DFT results

When Mn substituting for Al at the (101)[010] symmetric tilt grain boundary in θ-CuAl₂ (1.08 solutes per nm² of boundary) is calculated with DFT-r2SCAN (remark: a lower structure of the clean boundary exists), the shortest Mn-Cu distance is 2.66 Å, the shortest Mn-Al distance is 2.82 Å, the expansion normal to the boundary, relative to the clean one is -0.01 Å and the magnetic moment of the Mn solute is 3.89 μB.